oxygen vacancy near the a-SiO2/β-Ga2O3(-201) interface, 1.7 Å into the β-Ga2O3 from interface 1, total charge +2, reaction: H in the O vacancy + H on a nearby anion → the vacancy + H2; r2SCAN + transition-state theory with a kT/h prefactor (remark: one path at one site in one model; the reactants have a lower arrangement; not checked against measurements); log₁₀ of the forward reaction rate (s⁻¹) including zero-point energy at 125 °C: 1.2; log₁₀ of the forward reaction rate (s⁻¹) including zero-point energy at 400 °C: 6.2
hydroxylated (101) face of α-cristobalite SiO2 with 4.9 OH nm⁻² present as single silanols, band of the O-H stretch of weakly hydrogen-bonded OH bonded to Si (the higher in wavenumber of 2 such; 2 modes per cell) at the reacting site before the step O-H* + SiMe3(OMe) → O-SiMe2(OMe)* + CH4, 1.6 nm² supercell; r2SCAN+rVV10 (remark: not checked against measurements); infrared band strength per cell for out-of-plane polarisation: 7.8 km/mol
GaN, silicon-vacancy pair (Si_Ga–V_Ga), spin state with total moment 2 μB for defect charge 0 and 1 μB for defect charge -1; HISS (remark: the spin is unsure; such values missed their lab check); lattice relaxation energy in charge state 0, starting from the relaxed structure of charge state -1: 0.71 eV; mean number of phonons emitted (Huang–Rhys factor) on relaxing in charge state 0 from the charge -1 geometry: 16; effective phonon energy ħΩ in charge state 0, along the 0/-1 configuration coordinate: 38 meV; lattice relaxation energy in charge state -1, starting from the relaxed structure of charge state 0: 0.74 eV; mean number of phonons emitted (Huang–Rhys factor) on relaxing in charge state -1 from the charge 0 geometry: 16; effective phonon energy ħΩ in charge state -1, along the 0/-1 configuration coordinate: 41 meV
thermally driven ALD of iridium on iridium (100) with Ir(C5H7O2)3, O3 and H2 dosed in that order, doses: 10 Pa for 2 s then 100 Pa for 10 s then 100 Pa for 10 s, with 5 s purges, acac: acetylacetonate; a mean-field microkinetic model on optB88-vdW//rev-vdW-DF2 (worse than guessing on published processes) (remark: this model missed its lab check; the model has no sink for the precursor's carbon, so any that stays limits growth; saturation is unsure, as dense layers rebuild the surface); lower bound of the atomic layer deposition temperature window, scanned over 50–400 °C: 75 °C
RuAl (Pm-3m, cubic), B atoms dispersed at random in the lattice interstices, concentration of 11.8 per 100 host sites, no thermal vibrations, isotropic average; r2SCAN + Kubo-Greenwood on PBEsol geometries (remark: not checked against measurements); ρ0: 41.4 micro-ohm cm; residual resistivity per unit defect concentration: 3.5 μΩ cm per % of sites
reaction Ni(tmeda)(C2H4)Cl* → Ni(tmeda)Cl* + C2H4* on Al-terminated Ni2Al3(10-11), tmeda: tetramethylethylenediamine; harmonic transition-state theory on RPBE//rev-vdW-DF2 (remark: the saddle has no imaginary mode on a rigid slab); decadic logarithm of the forward rate coefficient in s⁻¹ at 200 °C: 12.5; decadic logarithm of the forward rate coefficient in s⁻¹ at 300 °C: 12.5; decadic logarithm of the forward rate coefficient in s⁻¹ at 400 °C: 12.5; log10 of the reverse rate coefficient in s⁻¹ per surface site at 300 °C, for unit coverages of the reacting species: -2.5
amorphous InGaO_x (In/Ga = 1/1), O atom (bonded to 2 In and 1 Ga; 2.72 Å from the defect) at an O vacancy holding two H (charge +2; as one H on metal and a hydroxyl; the missing O was bonded to 2 In and 1 Ga; nearest metals Ga at 1.8 Å, In at 2.3 Å, In at 2.9 Å, In at 3.7 Å and Ga at 3.7 Å); LAK on r2SCAN geometries (remark: such values missed their lab check; a learned potential made the glass); ¹⁷O quadrupolar coupling constant C_Q: 3.26 MHz
zinc-blende SiGe, manganese on the silicon site (Mn_Si), an ordered alloy, charge -1, spin 2, about Cs symmetry, nucleus: Si with 4 Ge at 2.36 to 2.41 Å, 3.99 Å from the atom with the most spin, mean of 2 alike; hybrid DFT (HSE06) (remark: may be spin-contaminated; the isotropic part lacks core polarization); ²⁹Si Fermi contact term: -5.54 MHz; ²⁹Si anisotropic hyperfine parameter b (with A∥ = a + 2b): -0.55 MHz